r2SCAN molecular dynamics gives the recoil ejection of SiCl from the surface of initially bare Si(100), with buckled dimers (p(2×2)), then modified (added HCl: 0.8 per nm²) (kick along the outward normal to the group SiCl as a whole, which has 3 Si-Si bonds to the surface and whose Si lies 1.94 Å below the highest atom, 1.18 nm² cell at 0 K, one trajectory after a recoil of 9.184 eV) a kinetic energy of SiCl along the surface normal at t = 126.62 fs of 0.57 eV, a kinetic energy of SiCl along the surface normal at t = 170.62 fs of 0.29 eV and a kinetic energy of SiCl along the surface normal at t = 234.42 fs of 0.14 eV.